Computed values

Q: What does DFT (r2SCAN) give for the (110) surface of CoPt4 (space group I4/m) (4.3 Å film)?
A: The net moment is 0.80 μB/atom.

Task: estimate the hybrid DFT (HSE06) result for the (110) Ni5Pd4 surface (space group I4/mmm) (thickness t = 11.0 Å) (remark: doubtful: the run may have ended in a false, metastable or unconverged electronic or spin state).
Answer: net moment 0.69 μB/atom

Task: estimate the WC result for a (0001) surface slab of Co3Fe2 (approximately 8 Å thick, {111} in cubic notation).
Answer: net moment 2.09 μB/atom

Task: estimate the DFT (r2SCAN) result for the (001) scandium chromite surface (space group Pnma) (thickness t = 7.5 Å) (remark: not the ground state).
Answer: net moment 0.60 μB/atom

Q: What does DFT (LDA) give for the (100) Co4IrRh2 surface (space group C2/m) (thickness t = 8.5 Å)?
A: The net moment is 1.14 μB/atom.

Q: What does DFT (r2SCAN) give for CeCrS3 (space group Pnma)?
A: The net moment is 0.78 μB/atom.

Q: What does DFT (PBEsol) give for potassium trifluoromanganate (space group P2_1/m) (remark: not the ground state)?
A: The net moment is 1.00 μB/atom.

Task: estimate the hybrid DFT (HSE06) result for the (100) surface of EuIr2Si2 (space group I4/mmm) (8.1 Å film).
Answer: net moment 1.37 μB/atom

Task: estimate the mBEEF result for a (001) surface slab of CrHfP (approximately 8 Å thick, with Fe on the outermost Hf sites) (remark: doubtful).
Answer: net moment 0.66 μB/atom

Task: estimate the DFT (r2SCAN) result for the (110) surface of CoPt2 (space group I4/mmm) (3.8 Å film).
Answer: net moment 1.06 μB/atom

Q: What does vdW-DF-C09 give for CoFe3Ni (space group P4mm)?
A: The net moment is 1.63 μB/atom.

Q: What does DFT (PBEsol) give for ReCr2O6 (space group P42/mnm)?
A: The net moment is 0.78 μB/atom.

Task: estimate the hybrid DFT (HSE06) result for CCa2Fe2NP2 (space group Imma).
Answer: net moment 0.41 μB/atom

Q: What does DFT (PBEsol) give for the (110) CrN5Ti2Zr2 surface (space group I4/mmm) (thickness t = 4.4 Å) (remark: doubtful: the cell isn't fully relaxed)?
A: The net moment is 0.23 μB/atom.

Q: What does HSEsol give for the (101) surface of BaMn2Bi2 (space group I4/mmm) (8.6 Å film) (remark: not the ground state)?
A: The net moment is 1.87 μB/atom.

Task: estimate the HISS result for the (11-20) Co2Ge2NiPd surface (space group P3m1) (thickness t = 4.0 Å).
Answer: net moment 0.67 μB/atom